Compound	Space group	System	Theory	Surface energy per unit area [J/m²]
NiCuAl	Cmcm, No. 63	(010) surface plane, t_film = 11.7 Å	PET-OMat-S (machine-learned potential)	1.9